Calculated properties

Compound & Space group & Theory & Remark & E_f [eV/atom] & lab value \\
\hline
Na2LiNb3O6 & Cm & r²SCAN+D3(BJ)-ATM & doubtful: it includes the strain energy of another functional's geometry & -2.5 & - \\
tetragonal Cr2NbTa3 & P4/mmm, No. 123 & HSE06 hybrid DFT & - & 0.3 & - \\
Y3HfN4 & Cmmm & DFT (PBEsol) & - & -1.9 & - \\
tetragonal Sr2IBr3 & P-4m2, No. 115 & DFT (PBEsol) & - & -2.2 & - \\
triclinic Sn3Mg4GeN8 & P1, No. 1 & DFT (PBEsol) & doubtful: two programs disagree under PBEsol & -0.5 & - \\
orthorhombic In2ScAlN4 & Cmmm, No. 65 & r2SCAN meta-GGA & - & -0.7 & - \\
ZnRuGa & Cmcm & optB88-vdW & doubtful: it includes the strain energy of another functional's geometry & -0.1 & - \\
trigonal TaSnGe2 & P3m1, No. 156 & PET-OMat-S (machine-learned potential) & - & 0.3 & - \\
tetragonal Pt3Mo & P4/mmm, No. 123 & PET-OMAD-S (machine-learned potential) & - & -0.3 & - \\
trigonal GaGeO3 & P-31m, No. 162 & r2SCAN meta-GGA & - & -1.8 & - \\
triclinic ZnCuAgSiTe3Se & P1, No. 1 & DFT-LDA & - & -0.2 & - \\
Na3F2Cl & P-3m1 & MS1 & - & -2.4 & - \\
Mg3Zn3S2Te4 & Cm & DFT (PBEsol) & - & -0.7 & - \\
tetragonal Al5PtCu4 & P4/mmm, No. 123 & r2SCAN meta-GGA & - & -0.4 & - \\
TaV2Si6 & C222 & OFR2 & doubtful: it includes the strain energy of another functional's geometry & -0.4 & - \\
monoclinic Mg2SrCs2S4 & C2/m, No. 12 & revTPSS & doubtful: it includes the strain energy of another functional's geometry & -1.6 & - \\
TiPtCu & P4/nmm & r²SCAN+SOC & - & -0.6 & - \\
tetragonal Mo2W2Si7Ge & I4mm, No. 107 & optB88-vdW & - & -0.1 & - \\
VRuPdAu & Pmmm & PET-OMat-S (machine-learned potential) & - & 0.0 & - \\
cubic Y2ZnO4 & Fd-3m, No. 227 & rSCAN & doubtful: it includes the strain energy of another functional's geometry & -3.1 & - \\
rhombohedral NbAu3SeTe3 & R3m, No. 160 & HSE06 hybrid DFT & - & -0.4 & - \\
TiGe3C4 & P3m1 & RPA@r²SCAN & - & 0.2 & - \\
monoclinic LuY3Ba4O10 & Cm, No. 8 & r²SCAN+D3(BJ)-ATM & - & -3.4 & - \\
tetragonal ZrSrO3 & - & MACE-MPA-0 (machine-learned potential) & - & -3.4 & ZrSrO3 (Pnma): formation enthalpy = -1767.3 kJ/mol (298 K) \\
tetragonal ScY2Al & P4/mmm, No. 123 & HSE06 hybrid DFT & - & -0.2 & - \\
hexagonal CuTaSe2 & P6_3mc, No. 186 & r2SCAN meta-GGA & - & -0.6 & - \\
cubic Li2NaAs & Fm-3m, No. 225 & mBEEF & - & -0.7 & - \\
tetragonal Au2CaGe2 & I4/mmm, No. 139 & r²SCAN+rVV10 & - & -0.5 & - \\
Sc3Co6In2Ga & C2/m & BEEF-vdW & - & -0.2 & - \\
tetragonal PdTiZr & P4/nmm, No. 129 & r2SCAN meta-GGA & - & -0.5 & - \\
hexagonal NbTiCAs & P6_3mc, No. 186 & r²SCAN+SOC & - & -1.0 & - \\
Ba3SrZn2P2Sb2 & Pm & HSE06 hybrid DFT & - & -1.0 & - \\